Calculated properties

Li on CdZnTe2(110) by r²SCAN -> interface energy per unit area -3.20 J/m^2
cubic GaP(100) deposited on tetragonal SrWO₄(001) by r2SCAN+rVV10 -> ideal work of separation (W_sep) 0.880 J/m^2, shortest nearest-neighbour distance across the interface 2.07 Å, interface dipole 1.16 eV
Cmc21 Si2N2O(100) on F-43m ZnTe(110) by r2SCAN+rVV10 with HSE06 band edges -> valence-band edge of Si₂N₂O above that of ZnTe -1.89 eV, conduction-band edge of Si₂N₂O above that of ZnTe 2.73 eV
cubic NbN(100) deposited on cubic ZnFe₂O₄(100) by r2SCAN+rVV10 (remark: this method failed a lab check: work of separation) -> ideal work of separation (W_sep) 2.37 J/m^2
tetragonal YSi₂(001) deposited on tetragonal LaCuOS(001) by r2SCAN+rVV10 -> shortest nearest-neighbour distance across the interface 2.33 Å, interface dipole 0.135 eV
hexagonal InGaO₃(112̄0) deposited on tetragonal Rb₂HgO₂(001) by r2SCAN+rVV10 -> ideal work of separation (W_sep) 0.917 J/m^2, shortest nearest-neighbour distance across the interface 2.23 Å, interface dipole 3.41 eV
cubic Au(111) on top of cubic BeS(100), coincidence cell 2 by r2SCAN+rVV10 with HSE06 band edges (remark: this method failed a lab check: a barrier's change between two metals on one substrate) -> n-SBH 2.67 eV, p-SBH 1.40 eV
Fm-3m CrN(100) on F-43m TiPtGe(100) by r2SCAN+rVV10 -> ideal work of separation (W_sep) 1.59 J/m^2, shortest nearest-neighbour distance across the interface 2.02 Å, interface dipole -0.490 eV
cubic Ag(111) deposited on tetragonal BaS₃(001), coincidence cell 3 by r2SCAN+rVV10 (remark: this method failed a lab check: work of separation) -> ideal work of separation (W_sep) 0.938 J/m^2
orthorhombic CuTe(001) deposited on cubic AlP(110) by r2SCAN+rVV10 (remark: this method failed a lab check: work of separation) -> ideal work of separation (W_sep) 0.284 J/m^2
Rh(111)/Ga₂O₃(0001) (corundum structure) by r2SCAN+rVV10 -> interfacial distance 2.01 Å
tetragonal TiAl₃(112) deposited on cubic LaNi₂(100) by r2SCAN+rVV10 -> ideal work of separation (W_sep) 3.04 J/m^2, shortest nearest-neighbour distance across the interface 2.31 Å, V_CPD 0.805 eV
La₂GeAs (space group #63), (101)-oriented surface by r²SCAN -> work function Φ 3.1 eV
tetragonal Sn(100) on top of cubic AlSb(110) by r2SCAN+rVV10 with HSE06 band edges (remark: this method failed a lab check: a barrier's change between two metals on one substrate) -> n-SBH 1.14 eV, p-SBH 0.416 eV
WSi₂N₄/PbFI van der Waals heterostructure by r2SCAN+rVV10 with HSE06 band edges (remark: this method failed a lab check: barrier for holes) -> valence-band edge of PbFI above that of WSi₂N₄ -1.29 eV
Fm-3m NaCl(100) on F-43m InSb(110) by r2SCAN+rVV10 with HSE06 band edges -> valence-band edge of NaCl above that of InSb -3.00 eV, conduction-band edge of NaCl above that of InSb 3.59 eV